Simulation summary

ZrGeTe [P4/nmm], +1.2% axial strain in the [001] direction; r2SCAN+rVV10; wavenumber of the lowest-lying optical phonon at the Brillouin zone centre (negative if imaginary): 89.86 cm^-1